Task: estimate the r2SCAN+rVV10 result for Sc3C2 (space group R-3m, no. 166).
Answer: b-axis plasma frequency 2.48 eV, unscreened plasma frequency along c 0.28 eV and intraband plasma frequency maximised over crystal directions 2.48 eV